crystal & case & functional & remark & result \\
\hline
amorphous InGaZnO$_{4}$ with 6.9 OH per 100 Å² of surface & (dimethylamino)trimethylsilane adsorbed, 1.16 nm² periodic slab, gas held at 10 Pa & transition-state theory on r2SCAN+rVV10 & not checked against measurements; one patch of a glass that a learned potential made; the slab has a lower form & log10 θ$_{mol}$,eq (fractional, non-reactive) at 250 °C -6.0 \\
amorphous Si$_{3}$N$_{4}$ film surface with NH$_{2}$ and NH site densities of 4.3 and 4.3 nm⁻², respectively & (ethylcyclopentadienyl)(pyrrolyl)ruthenium adsorbed on a full inhibitor layer of acetylacetone (enol) (bound by Hacac + NH2* → C5H7O2* + NH3; 3.4 per nm²), 1.16 nm² periodic slab, gas held at 10 Pa & transition-state theory on HSE06-D3(BJ)//r2SCAN+rVV10 & not checked against measurements; one patch of a glass that a learned potential made; the slab has a lower form; with estimated vibrations & log10 θ$_{mol}$,eq (fractional, non-reactive) at 250 °C -7.8 \\
bare (0001) face of ruthenium & dicarbonyl(cyclopentadienyl)cobalt adsorbed on a full inhibitor layer of acetylacetone (enol) (bound by Hacac → C5H7O2* + ½ H2; 2.5 per nm²), 1.57 nm² periodic slab, gas held at 10 Pa & transition-state theory on rev-vdW-DF2//r2SCAN+rVV10 & not checked against measurements; it binds more strongly between the inhibitors; rates may be too high at low temperature; with estimated vibrations & log10 θ$_{mol}$,eq (fractional, non-reactive) at 250 °C -8.1 \\
amorphous HfO$_{2}$ with no terminating surface groups & MoCl5 adsorbed, 1.19 nm² periodic slab, gas held at 10 Pa & transition-state theory on optB88-vdW//r2SCAN+rVV10 & not checked against measurements; one patch of a glass that a learned potential made & log10 θ$_{mol}$,eq (fractional, non-reactive) at 250 °C 0.0 \\
bare W(110) & HfCl4 adsorbed on a full inhibitor layer of trimethoxy(phenyl)silane (bound by SiPh(OMe)3 → SiC9H13O3* + ½ H2; 1.3 per nm²), 1.48 nm² cell, gas at 10 Pa & transition-state theory on r2SCAN+rVV10 & not checked against measurements; the inhibitors move aside, over an unknown barrier; with estimated vibrations & log10 θ$_{mol}$,eq (fractional, non-reactive) at 250 °C 0.0 \\
amorphous Al$_{2}$O$_{3}$ with 7.2 OH per 100 Å² of surface & pentakis(dimethylamido)tantalum adsorbed, 1.11 nm² periodic slab, gas held at 10 Pa & transition-state theory on rev-vdW-DF2//r2SCAN+rVV10 & not checked against measurements; crowded by its periodic images; includes a rearrangement of the surface; one patch of a glass that a learned potential made; the slab has a lower form & log10 θ$_{mol}$,eq (fractional, non-reactive) at 250 °C -6.8 \\
bare (111) face of copper & bis(ethylcyclopentadienyl)ruthenium adsorbed on a full inhibitor layer of HCOOH (bound by HCOOH → CHO2* + ½ H2; 6.7 per nm²), less one molecule per cell,, 1.48 nm² periodic slab, gas held at 10 Pa & transition-state theory on optB88-vdW//r2SCAN+rVV10 & not checked against measurements; with estimated vibrations & log10 θ$_{mol}$,eq (fractional, non-reactive) at 250 °C -4.1 \\
amorphous SiO$_{2}$ with 4.1 OH per 100 Å² of surface & trichloro(cyclopentadienyl)hafnium adsorbed on a full inhibitor layer of acetic acid (bound by AcOH + OH* → C2H3O2* + H2O; 3.4 per nm²), 1.45 nm² periodic slab, gas held at 10 Pa & transition-state theory on ωB97M-V//r2SCAN+rVV10 & not checked against measurements; one patch of a glass that a learned potential made; the slab has a lower form; with estimated vibrations & log10 θ$_{mol}$,eq (fractional, non-reactive) at 250 °C -6.2 \\
amorphous TiO$_{2}$ with 4.1 OH per 100 Å² of surface & HfCl4 adsorbed on a full inhibitor layer of pyridine (bound by pyridine + H* → C5H6N*; 1.4 per nm²), 1.46 nm² periodic slab, gas held at 10 Pa & transition-state theory on rev-vdW-DF2//r2SCAN+rVV10 & not checked against measurements; one patch of a glass that a learned potential made; the reference layer relaxed to a lower form; with estimated vibrations & log10 θ$_{mol}$,eq (fractional, non-reactive) at 250 °C -1.1 \\
Si(100)-(2×1), with one H on each dimer atom & HfCl4 adsorbed on a full inhibitor layer of butylphosphonic acid (bound by BuPO3H2 + H* → PC4H10O3* + H2; 5.1 per nm²), 1.18 nm² cell, gas at 10 Pa & transition-state theory on HSE06-D3(BJ)//r2SCAN+rVV10 & not checked against measurements; with estimated vibrations & log10 θ$_{mol}$,eq (fractional, non-reactive) at 250 °C -7.8 \\
TiN(111) with a full monolayer of O at the next-layer N lattice sites and 1/3 ML H bonded to O & HfI4 adsorbed, 0.93 nm² periodic slab, gas held at 10 Pa & transition-state theory on rev-vdW-DF2//r2SCAN+rVV10 & not checked against measurements & log10 θ$_{mol}$,eq (fractional, non-reactive) at 250 °C -3.3 \\
bare (110) face of molybdenum & trimethylgallium adsorbed on a full inhibitor layer of butanethiol (bound by BuSH → C4H9S* + ½ H2; 5.9 per nm²), less one molecule per cell,, 1.54 nm² periodic slab, gas held at 10 Pa & transition-state theory on r2SCAN+rVV10 & not checked against measurements; with estimated vibrations & log10 θ$_{mol}$,eq (fractional, non-reactive) at 250 °C -9.3 \\
hydroxylated m-ZrO$_{2}$($\bar{1}$11), bridging OH coverage 4.5 nm⁻² & MoO2Cl2 adsorbed on a full inhibitor layer of trimethoxy(propyl)silane (bound by Si(nPr)(OMe)3 + H* → SiC5H13O2* + CH4O; 2.3 per nm²), less one molecule per cell,, 1.33 nm² periodic slab, gas held at 10 Pa & transition-state theory on optB88-vdW//r2SCAN+rVV10 & not checked against measurements; with estimated vibrations & log10 θ$_{mol}$,eq (fractional, non-reactive) at 400 °C 0.0 \\
Cu2O(100) with 5.6 bridging OH per nm² (a model of copper's native oxide) & HfCl4 adsorbed on a full inhibitor layer of ethanol (bound by EtOH + OH* → C2H5O* + H2O; 5.6 per nm²), less one molecule per cell,, 1.43 nm² cell, gas at 10 Pa & transition-state theory on rev-vdW-DF2//r2SCAN+rVV10 & not checked against measurements; with estimated vibrations & log10 θ$_{mol}$,eq (fractional, non-reactive) at 250 °C -7.1 \\
bare Co(0001) & MoCl5 adsorbed on a full inhibitor layer of (dimethylamino)trimethylsilane (bound by SiMe3(NMe2) → SiC5H14N* + ½ H2; 2.0 per nm²), less one molecule per cell,, 1.47 nm² cell, gas at 10 Pa & transition-state theory on optB88-vdW//r2SCAN+rVV10 & not checked against measurements; with estimated vibrations & log10 θ$_{mol}$,eq (fractional, non-reactive) at 400 °C 0.0 \\
bare WC(0001), ending in W & bis(ethylcyclopentadienyl)ruthenium adsorbed, 0.88 nm² periodic slab, gas held at 10 Pa & transition-state theory on optB88-vdW//r2SCAN+rVV10 & not checked against measurements; crowded by its periodic images; the adsorbed molecule has a nearly broken bond & log10 θ$_{mol}$,eq (fractional, non-reactive) at 250 °C 0.0 \\
amorphous Ta2O5 with 4.7 OH per nm² & MoO2Cl2 adsorbed on a full inhibitor layer of (dimethylamino)trimethylsilane (bound by SiMe3(NMe2) + H* → SiC3H9* + C2H7N; 3.9 per nm²), less one molecule per cell,, 1.27 nm² cell, gas at 10 Pa & transition-state theory on rev-vdW-DF2//r2SCAN+rVV10 & not checked against measurements; one patch of a glass that a learned potential made; the slab has a lower form; with estimated vibrations & log10 θ$_{mol}$,eq (fractional, non-reactive) at 400 °C -8.9 \\